First-principles data

## Li2HfTiAl4 in P4/mmm
r2SCAN results
density: 4.52 g/cm³
energy above competing phases: 78 meV/atom
cohesive energy: 3.86 eV/atom
states at Fermi level: 0.52 per eV per atom

## Mo6WTi30N39 in P1, #1
r2SCAN results
density: 6.16 g/cm³
energy above competing phases: 19 meV/atom
cohesive energy: 6.50 eV/atom
states at Fermi level: 0.32 per eV per atom

## Tl3Os4Zr3Hf3 in I4mm, #107
r2SCAN results
density: 14.05 g/cm³
energy above competing phases: 95 meV/atom
cohesive energy: 6.17 eV/atom
states at Fermi level: 0.36 per eV per atom

## In14Cd9GeS32 in C2/m, #12
r2SCAN results
density: 4.78 g/cm³
energy above competing phases: 22 meV/atom
cohesive energy: 3.30 eV/atom

## Al4Si2C5 in C2/c, #15
r2SCAN results
density: 3.08 g/cm³
cohesive energy: 5.84 eV/atom

## VTaN2 in P-6m2, #187
r2SCAN results
density: 11.10 g/cm³
energy above competing phases: 70 meV/atom
cohesive energy: 6.84 eV/atom
states at Fermi level: 0.05 per eV per atom

## IrSrBa2O6 in C2/m, #12
r2SCAN results
density: 6.89 g/cm³
energy above competing phases: -57 meV/atom
cohesive energy: 5.32 eV/atom

## Sr3S2F2 in I213, #199
r2SCAN results
density: 3.27 g/cm³
cohesive energy: 4.87 eV/atom

## beta-Pd3Nb in Pmmn, #59
r2SCAN results
density: 11.20 g/cm³
energy above competing phases: -45 meV/atom
cohesive energy: 5.12 eV/atom
states at Fermi level: 0.40 per eV per atom

## SnAl2BeP4 in I-4, #82
r2SCAN+rVV10 results
density: 3.15 g/cm³
energy above competing phases: 7 meV/atom
cohesive energy: 4.14 eV/atom

## MoTaAgS4 in Pmma, #51
r2SCAN+rVV10 results
density: 6.18 g/cm³
energy above competing phases: 20 meV/atom
cohesive energy: 5.19 eV/atom

## Cs2MnSe2 in Pccm
r2SCAN+rVV10 results
density: 3.78 g/cm³
energy above competing phases: 61 meV/atom
cohesive energy: 3.34 eV/atom

## TaCu16Y7O32 in P1, #1
r2SCAN+U results
density: 6.29 g/cm³
energy above competing phases: 80 meV/atom

## ThCoAlH2 in P63/mmc
r2SCAN results
density: 8.28 g/cm³
energy above competing phases: 113 meV/atom
cohesive energy: 4.22 eV/atom
states at Fermi level: 0.45 per eV per atom

## Mn2Si in P63/mmc
r2SCAN results
density: 6.05 g/cm³
cohesive energy: 3.97 eV/atom
states at Fermi level: 0.344 per eV per atom
observed: Mn2Si (phase not stated): density 6.2 g/cm³ (288 K)

## Co2TaTe2 in Pnma
r2SCAN+rVV10 results
density: 9.41 g/cm³
cohesive energy: 4.92 eV/atom
states at Fermi level: 0.424 per eV per atom